compound, symmetry, case, theory, Seebeck coefficient α for a doping density of 1e+18/cm³ at 900 K [μV K⁻¹], Seebeck coefficient α for a doping density of 1e+19/cm³ at 900 K [μV K⁻¹], Seebeck coefficient α for a doping density of 1e+20/cm³ at 900 K [μV K⁻¹], Seebeck coefficient α for a doping density of 1e+21/cm³ at 900 K [μV K⁻¹]
silver metaborate, C2/c, hole carriers, r2SCAN+SOC, 804, 606, 408, 217